Calculated properties

Calculations on the (100) surface of alpha-cristobalite SiO2 in P41212 (10.1 Å film) with DFT-PBEsol yield an E_surf of 2.04 J/m2. Measurements on SiO2 (phase not stated) find a mean surface energy of 0.2577 J/m² (powder, filler surface in air, sum of dispersion and polar components, gravimetric wetting measurement).
With HSE06@PBE, we obtain for a sheet of Ge2SbAlSe5 in P3m1 (1 layer) a calculated band gap of 0.98 eV.
With mBJ, we obtain for N at the O position (site 2 of 4) in hafnium zirconate in Pc (12.5% N substitution) a M_tot per cell of 1 μ_B and a highest spin magnetic moment among all atomic sites of 0.555 μ_B.
Calculations on Br at the Te position (site 4 of 5) in Ge2BiGaTe5 in P3m1 (5% Br substitution) with DFT (LDA) yield a near-Fermi-level density of states (DOS, window half-width ≈ 0.4 eV) of 0.354 states/eV per atom.
Calculations on ZnCd4Te5 (100) in Imm2 (4.6-Å-thick slab) with DFT-PBEsol yield an electron affinity (EA) of 3.19 eV.
With DFT (LDA), we obtain for Cu2ThSi2 (100) in I4/mmm (8.2-Å-thick slab) an electron work function of 4.28 eV.
Calculations on a neutral Cu vacancy defect in CuCoSi4 in R-3m (simulation box of 24 atoms) with DFT (LDA) yield a near-Fermi-level density of states (DOS, window half-width ≈ 0.4 eV) of 0.322 states/eV per atom.
With MACE-MPA-0 (machine-learned potential), we obtain for BiAgPI in R3m a ΔEf of -0.05 eV atom⁻¹.